With r2SCAN on HSE06 geometries, we obtain for substitutional Pd on the Hf site in monoclinic HfO2 in P21/c, No. 14 (charge -3, spin 1/2, about C1 symmetry, nucleus: O with 3 Hf at 2.11 to 2.16 Å and 1 Pd at 2.26 Å, 2.26 Å from the atom with the most spin) a ¹⁷O CQ of 1.27 MHz and a Voronoi spin population of the atom of 0.075 electrons.
With r2SCAN on HSE06 geometries, we obtain for substitutional Os on the Zr site in monoclinic ZrO2 (charge -1, spin 1/2, about C1 symmetry, nucleus: O with 1 Os at 2.02 Å and 2 Zr at 2.04 to 2.09 Å, 2.02 Å from the atom with the most spin) a ¹⁷O CQ of -3.30 MHz and a Voronoi spin population of the atom of 0.034 electrons.